At the DFT-HSE06 level, Ga on As's site next to Si on As's site in zinc-blende GaAs [F-43m] (charge 0, spin 1/2, about C1 symmetry, nucleus: Ga with 3 As at 2.43 to 2.47 Å and 1 Ga at 2.52 Å, 2.52 Å from the atom with the most spin) (remark: sensitive to the k-mesh; the isotropic part lacks core polarization) shows a principal value of A(⁶⁹Ga) closest to zero of 130 MHz, a middle principal value of A(⁶⁹Ga) by magnitude of 133 MHz and a largest-magnitude principal value of the ⁶⁹Ga hyperfine tensor of 287 MHz.